Computed values

r2SCAN+rVV10 run on ordered Cd0.8Zn0.2Te (I-4) finished: ρ = 5.77 g cm⁻³, ΔE vs. competing phases = 3 meV/atom, cohesive energy E_c = 2.47 eV atom⁻¹
r2SCAN+rVV10 run on CuGeSiP3 (Cm) finished: ρ = 3.88 g cm⁻³, ΔE vs. competing phases = 6 meV/atom, cohesive energy E_c = 4.14 eV atom⁻¹, total DOS at the Fermi energy = 0.04 per eV per atom
optB86b-vdW run on Zn2In2S5 (R3m) finished: ρ = 4.34 g cm⁻³, ΔE vs. competing phases = 72 meV/atom
r2SCAN meta-GGA run on CaPdBi2 (P4/nmm) finished: ρ = 8.92 g cm⁻³, ΔE vs. competing phases = 26 meV/atom, cohesive energy E_c = 3.29 eV atom⁻¹, total DOS at the Fermi energy = 0.47 per eV per atom
r2SCAN meta-GGA run on Ti3W (Fm-3m) finished: ρ = 8.23 g cm⁻³, ΔE vs. competing phases = 81 meV/atom, cohesive energy E_c = 5.45 eV atom⁻¹, total DOS at the Fermi energy = 1.38 per eV per atom
r2SCAN meta-GGA run on CaTi2SnO6 (Pmc2_1) finished: ρ = 4.87 g cm⁻³, ΔE vs. competing phases = 72 meV/atom, cohesive energy E_c = 6.11 eV atom⁻¹
r2SCAN+U run on Mg3Fe4V6O24 (P1) finished: ρ = 3.53 g cm⁻³
r2SCAN meta-GGA run on La2AgZn3 (Fmmm) finished: ρ = 6.97 g cm⁻³, ΔE vs. competing phases = 19 meV/atom, cohesive energy E_c = 2.88 eV atom⁻¹, total DOS at the Fermi energy = 0.77 per eV per atom
r2SCAN meta-GGA run on Li6Mg3Ga (P2_1/m) finished: ρ = 1.64 g cm⁻³, ΔE vs. competing phases = 26 meV/atom, cohesive energy E_c = 1.85 eV atom⁻¹, total DOS at the Fermi energy = 0.33 per eV per atom
r2SCAN meta-GGA run on rock salt hafnium carbide finished: ρ = 12.66 g cm⁻³, cohesive energy E_c = 8.07 eV atom⁻¹, total DOS at the Fermi energy = 0.115 per eV per atom; vs lab value: density = 12.6 g/cm³ (NaCl type), cohesive energy = 1510 kJ/mol (B1)
r2SCAN+rVV10 run on Hg2ZnTe3 (Imm2) finished: ρ = 7.27 g cm⁻³, ΔE vs. competing phases = 6 meV/atom, cohesive energy E_c = 2.06 eV atom⁻¹
r2SCAN meta-GGA run on manganese(IV) selenite (Mn(SeO3)2) (P2_1/c) finished: ρ = 4.08 g cm⁻³, ΔE vs. competing phases = -55 meV/atom, cohesive energy E_c = 4.01 eV atom⁻¹